* ordered MoAs$_{1.5}$P$_{0.5}$ (space group Cm): r2SCAN average QTAIM charge of Mo 0.78 e, average QTAIM charge of As -0.37 e, average QTAIM charge of P -0.46 e
* ScRuPtAl (space group F-43m): r2SCAN average QTAIM charge of Sc 1.59 e, average QTAIM charge of Ru -1.29 e, average QTAIM charge of Pt -2.15 e, average QTAIM charge of Al 1.86 e
* Ca$_2$Pt$_3$ZnSi$_4$ (space group P$\bar{4}$m2): r2SCAN average QTAIM charge of Ca 1.42 e, average QTAIM charge of Pt -1.90 e, average QTAIM charge of Zn 0.17 e, average QTAIM charge of Si 0.68 e
* Ba$_5$Sr$_2$In$_5$ (space group R$\bar{3}$m): r2SCAN average QTAIM charge of Ba 1.06 e, average QTAIM charge of Sr 1.19 e, average QTAIM charge of In -1.53 e
* ZnAu2F12 (space group C2/c): r2SCAN average QTAIM charge of Zn 1.59 e, average QTAIM charge of Au 2.21 e, average QTAIM charge of F -0.50 e
* Ca2Ir2ZnGe3 (space group Cm): r2SCAN average QTAIM charge of Ca 1.40 e, average QTAIM charge of Ir -1.36 e, average QTAIM charge of Zn 0.11 e, average QTAIM charge of Ge -0.06 e
* VGeSi (space group P3$_2$12): r2SCAN average QTAIM charge of V 0.93 e, average QTAIM charge of Ge -0.53 e, average QTAIM charge of Si -0.40 e
* Cs4LaNp3O12 (space group I4/mmm): r2SCAN+U average QTAIM charge of Cs 0.83 e, average QTAIM charge of La 2.20 e, average QTAIM charge of Np 2.77 e, average QTAIM charge of O -1.15 e
* Sc2ZrRh3Si3 (space group Amm2): r2SCAN average QTAIM charge of Sc 1.59 e, average QTAIM charge of Zr 1.64 e, average QTAIM charge of Rh -1.05 e, average QTAIM charge of Si -0.56 e
* orthorhombic K₂CePd₃S₆ (space group No. 69): r2SCAN+rVV10 average QTAIM charge of K 0.85 e, average QTAIM charge of Ce 1.89 e, average QTAIM charge of Pd 0.28 e, average QTAIM charge of S -0.74 e
* LaYCu$_2$O$_2$S$_2$ (space group P4mm): r2SCAN average QTAIM charge of La 2.03 e, average QTAIM charge of Y 2.17 e, average QTAIM charge of Cu 0.43 e, average QTAIM charge of O -1.37 e, average QTAIM charge of S -1.16 e
* Ca$_3$AuZn (space group C2/m): r2SCAN average QTAIM charge of Ca 1.12 e, average QTAIM charge of Au -1.98 e, average QTAIM charge of Zn -1.39 e
* C$_{16}$H$_{16}$FN$_3$O$_4$ (space group P$\bar{1}$): r2SCAN+rVV10 average QTAIM charge of C 0.40 e, average QTAIM charge of H 0.18 e, average QTAIM charge of O -1.18 e, average QTAIM charge of N -1.30 e, average QTAIM charge of F -0.69 e
* Sr$_3$Pd$_2$Ga$_2$ (space group Pbcm): r2SCAN average QTAIM charge of Sr 1.28 e, average QTAIM charge of Pd -1.20 e, average QTAIM charge of Ga -0.73 e
* Ti$_2$W (space group P$\bar{3}$m1): r2SCAN average QTAIM charge of Ti 0.95 e, average QTAIM charge of W -1.90 e
* CsCd$_2$MnI$_8$ (space group P$\bar{1}$): r2SCAN+U+rVV10 average QTAIM charge of Cs 0.84 e, average QTAIM charge of Cd 0.83 e, average QTAIM charge of Mn 1.20 e, average QTAIM charge of I -0.46 e
* Bi$_2$SbSe$_3$ (space group P$\bar{3}$m1): r2SCAN+rVV10 average QTAIM charge of Bi 1.09 e, average QTAIM charge of Sb 0.07 e, average QTAIM charge of Se -0.75 e
* PbTc2O6 (space group R-3m): r2SCAN average QTAIM charge of Pb 1.48 e, average QTAIM charge of Tc 2.37 e, average QTAIM charge of O -1.04 e
* FeTaO4 (space group Pna21): r2SCAN+U average QTAIM charge of Fe 1.97 e, average QTAIM charge of Ta 3.04 e, average QTAIM charge of O -1.25 e
* VGaAl$_2$ (space group I$\bar{4}$m2): r2SCAN average QTAIM charge of V 0.24 e, average QTAIM charge of Ga -1.35 e, average QTAIM charge of Al 0.55 e
* Y$_3$GeO$_2$ (space group Immm): r2SCAN average QTAIM charge of Y 1.75 e, average QTAIM charge of Ge -2.14 e, average QTAIM charge of O -1.55 e
* Ba$_4$AgInSe$_6$ (space group P2$_1$/c): r2SCAN+rVV10 average QTAIM charge of Ag 0.21 e, average QTAIM charge of Ba 1.45 e, average QTAIM charge of In 1.05 e, average QTAIM charge of Se -1.18 e
* Y$_2$MnScS$_6$ (space group P2$_1$/c): r2SCAN average QTAIM charge of Y 2.05 e, average QTAIM charge of Mn 1.36 e, average QTAIM charge of Sc 1.85 e, average QTAIM charge of S -1.22 e
* KCdPdF$_6$ (space group Imma): r2SCAN average QTAIM charge of K 0.92 e, average QTAIM charge of Cd 1.52 e, average QTAIM charge of Pd 1.60 e, average QTAIM charge of F -0.67 e